Calculated properties

[rev-vdW-DF2] reaction MoCl4(g) + 4 SiH3Cl(g) → MoSi2(s) + 2 SiCl4(g) + 6 H2(g) (remark: this method missed its lab check, putting depositions too far uphill): ZPE-uncorrected reaction energy (electronic energies only) = -4.63 eV, Gibbs free energy change at 200 °C for gaseous reactants and products each at 1 bar = -5.69 eV, Gibbs free energy change at 300 °C for gaseous reactants and products each at 1 bar = -5.88 eV, Gibbs free energy change at 400 °C for gaseous reactants and products each at 1 bar = -6.07 eV
[harmonic transition-state theory on r²SCAN+rVV10//rev-vdW-DF2] Rh(CH2CHCH2)3* dissociation to Rh(CH2CHCH2)2(CH2CHCH)* + H* on NH/Rh(111) with 3.8 NH species/nm², slab cell with a surface area of 1.57 nm² (remark: the same calculation in rev-vdW-DF2 missed its lab check on clean surfaces' barriers; any barrier to entering the layer is left out; the slab's lower magnetic state isn't used; may be too fast, as any rise to the separated fragments isn't counted): base-10 logarithm of the reaction probability per incident gas molecule at 300 °C, if not blocked by the layer = 0.0
[HSE] orthorhombic Sc3P2 in No. 62, r2SCAN cell and atomic positions, with c > a > b: G/A (ballistic) across (001) = 0.160 ×10¹⁵ S/m², G/A (ballistic) across (100) = 0.149 ×10¹⁵ S/m², G/A (ballistic) across (010) = 0.360 ×10¹⁵ S/m², G/A (ballistic) across (110) = 0.327 ×10¹⁵ S/m², G/A (ballistic) across (101) = 0.158 ×10¹⁵ S/m², G/A (ballistic) across (011) = 0.351 ×10¹⁵ S/m²
[r²SCAN] Sb substituting for Si at the coherent interface of C54 TiSi2(001) with O-terminated α-quartz SiO2(0001), one solute atom per 0.59 nm², matched at 1:1 surface cells, rotated by 0.1°, SiO2 strained by -2.9% and -3.4%, with a the shortest axis and c the longest (remark: not checked against measurements; an idealized interface, with no sites tried inside the SiO2): energy change on moving the solute from a substitutional site in bulk TiSi2 to the most stable segregation site = -1.07 eV
[RPBE on r²SCAN+rVV10 geometries] tetragonal P4mm BaTiO3(001) ferroelectric capacitor with Al(001) electrodes under short-circuit boundary conditions, 17 cation planes thick, ending in TiO2, fcc Al strained to fit the film, abrupt single-domain model (remark: the same calculation in HSE06 missed its lab check; carriers spilled into the film in r2SCAN+rVV10, so barriers and fields reflect a pinned band edge, not the interface): electron Schottky barrier height with polarization pointing away from the interface = -0.23 eV, electron injection barrier at the electrode to which the polarization points = -0.22 eV, p-type SBH (polarization away from the interface) = 2.12 eV, hole SBH at the interface on the head side of the polarization vector = 2.11 eV
[r²SCAN+rVV10] pseudomorphic Ni on fcc Co(110), 1 monolayer: electron work function = 4.60 eV, nearest-neighbour distance between first-layer atoms and substrate Co atoms = 2.36 Å, mean Bader charge per first-layer atom = -0.10 e, magnitude of the Hirshfeld spin population N↑ − N↓ per atom in the top layer = 0.82 Bohr magnetons, surface-layer d-band centre with respect to the Fermi level = -1.83 eV
[r²SCAN] L12 PdCu3 in Pm-3m (remark: not checked against measurements): G/A (ballistic) across (001) = 0.887 ×10¹⁵ S/m², G/A (ballistic) across (110) = 0.958 ×10¹⁵ S/m², G/A (ballistic) across (111) = 0.931 ×10¹⁵ S/m², direction-averaged specific Sharvin conductance = 0.927 ×10¹⁵ S/m²
[r²SCAN with semicore states] amorphous InGaZnO4, O atom (bonded to 1 In, 1 Ga and 1 Zn at 1.79 to 2.09 Å), pristine structure from quench run 1 (remark: such values missed their lab check; a learned potential made the glass): nuclear quadrupole coupling constant C_Q of ¹⁷O = 4.95 MHz